At the optB88-vdW//rev-vdW-DF2 level, CH₃(ads) on Mo(321) with an initial acetylacetonate coverage of 1.8 per nm² (1.67 nm² cell, acac: acetylacetonate) (remark: the same calculation in rev-vdW-DF2 missed its lab check on clean surfaces; the layer has a lower arrangement that the search missed; the clean surface's cell may differ in width) shows a change in adsorption energy from the clean surface (positive if weaker) of 0.01 eV.